First-principles data

* Pca2_1 ZrO2 (101) slab in vacuum (8 cation layers), polar along c, each face carrying 3 H2O per 37 Å² surface cell: one-shot HSE06 on r²SCAN+rVV10 orbitals and geometries (remark: this method missed its lab check; it may have no barrier to the lower form; sensitive to the arrangement of H; only metastable; the k-mesh can miss a band edge) depth of the bulk valence band maximum below the vacuum level of the positive polar face 5.88 eV, ionization energy from the bulk VBM at the negative polar surface 8.37 eV
* Pca2_1 HfO2 (010) slab in vacuum (6 cation layers), polar along c, each face carrying 2 HCl per 26 Å² surface cell: one-shot HSE06 on r²SCAN+rVV10 orbitals and geometries (remark: this method missed its lab check; sensitive to the arrangement of H; the k-mesh can miss a band edge) ionisation energy I from bulk Ev (mean of top and bottom faces) 9.52 eV